* B4 Ca2 Ni1 Rh4 (space group Fmmm, No. 69), substitutional copper on the rhodium site (site 1 of 2), 1 in 12: SOGGA (remark: doubtful: it includes the strain energy of another functional's geometry) substitutional energy 1.56 eV